Computed values

Br incorporated on the S sublattice (next to 1 Nb and 2 Ta) in TaNb₂WS₈ (tantalum niobium tungsten sulfide) (Pmm2, No. 25) (1/16 substitution) was studied in SCAN+rVV10, where its density of states within about 0.4 eV of the Fermi level equals 0.399 states/eV per atom. Within hybrid DFT (HSE06), S incorporated on the O sublattice (site 1 of 2) in Ba₂SrFeO₆ (barium strontium iron oxide) (I4/m, No. 87) (1/24 substitution) is found to have a density of states within about 0.4 eV of the Fermi level of 0.111 states/eV per atom, a spin polarisation near the Fermi level of -96.98 %, a net spin moment of the cell of 16 μB and a largest spin moment on one atom of 2.649 μB. Cl incorporated on the Te sublattice (site 5 of 5) in La₂Te₅ (lanthanum telluride) (P2₁/m, No. 11) (1/20 substitution) was studied in r²SCAN+D4, where its density of states within about 0.4 eV of the Fermi level equals 0.252 states/eV per atom. Pd substituting for Ni in O1-NiO2 (P-3m1) (1 in 18) was studied in r²SCAN+D3(BJ), where its lattice constant a equals 2.789 Å, its lattice constant c equals 4.385 Å, its mean distance from the doped site to its 6 nearest neighbours equals 1.968 Å and its change in volume per atom equals 0.957 %. A (100) slab of Ca₃Pt₂Au intermetallic (Cmmm, No. 65) (t_film = 9.8 Å) was studied in v2-sregTM, where its work function equals 2.90 eV. Al₇As₂P₅ (R3m, No. 160) was studied in hybrid DFT (HSE06), where its theoretical widest gap near the Fermi level equals 1.907 eV and its theoretical gap between filled and empty levels equals 1.907 eV. Within DFT-PBEsol, Ra₂SrPtO₆ (radium strontium platinum oxide) (Fm3̄m, No. 225) (remark: without LO-TO splitting) is found to have a highest zone-center phonon frequency of 717 cm⁻¹. A neutral vacancy on the Br sublattice in BrCl₅Rb₂V (I4mm, No. 107) (36-site supercell) was studied in DFT-PBEsol, where its density of states within about 0.4 eV of the Fermi level equals 0.448 states/eV per atom, its spin polarisation near the Fermi level equals 99.57 %, its net spin moment of the cell equals 5 μB and its largest spin moment on one atom equals 1.197 μB.